WC run on MgZnHfSnO6 (space group R3, #146) (remark: doubtful: it includes the strain energy of another functional's geometry) finished: ΔE_mix vs. R3 Zn2HfSnO6 and R3 Mg2HfSnO6 = 1.275 meV atom⁻¹